Computed values

## AlIn2P2As (space group Cm, monoclinic), (010) surface plane, 6.2 Å thick film
r2SCAN results
average nearest-neighbor distance: 2.431 angstrom
distance between the top and bottom atomic planes of the slab: 4.752 angstrom
shortest interatomic distance: 2.312 angstrom

## Cu3SbSe4 (space group I-42m, tetragonal), I_Se, site fraction 1/16
PBE results
substitutional energy: 0.3 eV